orthorhombic PbSnS2 (space group #26) | r2SCAN, of the electrons alone, at long wavelengths | refraction index: 3.305 | birefringence Δn: 0.206
monoclinic Mg2TeO4F2 (space group #12) | DFT (r2SCAN) | E_f: -2.4 eV atom⁻¹
tetragonal Ba4Hf3PoO12 (space group #127) | hybrid DFT (HSE06) | cell volume per atom: 15 A^3/atom
orthorhombic Pt2Au3Al10 (space group #71) | r2SCAN, from the optical spectrum | intraband plasma frequency: 7.31 eV
NbPtAu (space group Pmmn) | DFT-PBEsol | cell volume per atom: 16 A^3/atom
NaAgSe (space group P4/nmm) | hybrid DFT (HSE06) | E_f: -0.7 eV atom⁻¹
Cd2ZrF8·6H2O (space group C2/c) | r2SCAN+rVV10 | cell volume per atom: 9 A^3/atom
cubic Fe3Si (space group #221) | DFT-PBE | ρ: 7.13 g/cm^3 | E_compound − E_competing phases: 61 meV atom⁻¹ | E_coh: 5.08 eV atom⁻¹ | electronic DOS g(EF): 0.71 per eV per atom; vs observed: Fe3Si (Fm-3m): density 7.191 g/cm³ (single crystal, 293 K)